First-principles data

1. cadmium selenide CdSe [Fm$\bar{3}$m], cobalt atom occupying a cadmium lattice site, 1 in 16: r2SCAN meta-GGA a 5.668 Å, average distance from the impurity site to the 6 nearest atoms 2.500 Å, change in average atomic volume -1.228 %